Calculated properties

Compound	Space group	System	Method	Enthalpy of formation [eV/atom]
K$_{2}$Ba$_{2}$BiSb	P-4m2	superlattice with a 2 + 2 repeat	r2SCAN meta-GGA	-0.93